Calculated properties

orthorhombic intermetallic Na2Bi (Immm) / r2SCAN+rVV10 / energy of formation: -0.41 eV per atom
monoclinic InBa3KAs2Te2 (P2/m) / r2SCAN+rVV10 / density: 4.81 g/cm³ / energy above competing phases: 58 meV/atom / cohesive energy: 3.75 eV/atom
Ni3N (P6322), (11-21) surface, no spin / r²SCAN / work function: 5.12 eV
brannerite-type ZnV2O6 (C2/m) / r2SCAN+U+rVV10 / density: 4.51 g/cm³ [measured: ZnV2O6 (C2): density 4350 kg/m³, or 4.35 g/cm³]
tetragonal zirconium silver hydride Zr5Ag2H8 (I4/mmm), (103) surface / GGA-PBEsol / surface energy: 1.65 J/m²
trigonal lithium uranium hafnium nitride Li6UHf2N6 (P-31m) / r²SCAN / density: 7.61 g/cm³ / energy above competing phases: 36 meV/atom / cohesive energy: 5.01 eV/atom
tetragonal intermetallic V3WRe5Al (P4mm) / r²SCAN / volume: 14.2 Å³ per atom
tetragonal intermetallic HfNi12In2Ga13 (I-4m2), (101) surface / r²SCAN (remark: on the Ni side of (101), C next to Ni, H to Ga and Ni) / barrier to splitting gaseous CH4 in r2SCAN: 1.23 eV / barrier to splitting adsorbed CH4 in r2SCAN: 1.37 eV / transition-state energy for splitting CH4 in r2SCAN: 1.23 eV
Na9Ir8O24 (R-3) / r²SCAN / largest atomic moment: 0.72 μB / magnetisation: 0.07 T / lead of parallel spins over the best other order: -11 meV per magnetic atom
orthorhombic barium yttrium copper oxide Ba8Y4Cu12O25 (Cmmm) / r²SCAN / volume: 14.3 Å³ per atom
monoclinic lanthanum rhodium carbide La3RhC4 (C2/m), (111) surface / r²SCAN / surface energy: 0.83 J/m²
KInTe2 (I4/mcm), (110) surface / r²SCAN (remark: may be polar) / surface energy: 0.64 J/m²
hexagonal tantalum tungsten carbide TaWC2 (P63/mmc), (10-12) surface / r²SCAN / surface energy: 1.96 J/m²
tetragonal intermetallic TaNi2Ru (P42/mmc), (100) surface / r²SCAN / surface energy: 2.95 J/m²
tetragonal vanadium rhenium boride VRe4B3 (I4/mcm), (101) surface / GGA-PBEsol / work function: 4.89 eV
tetragonal intermetallic Mn4Ni9Cd8 (P4/m) / r²SCAN / largest atomic moment: 3.63 μB / magnetisation: 0.67 T / size of the spin polarisation at Fermi level: 18 % / lead of parallel spins over the best other order: 4.6 meV per magnetic atom